## Ca5RhPd4 (P4/mmm), (110) surface plane, d_slab = 9.9 Å
rev-vdW-DF2 results
vacuum work function: 3.3 eV

## Heusler alloy TiRu2Ge, (110) surface plane, d_slab = 4.3 Å
r2SCAN results
vacuum work function: 4.4 eV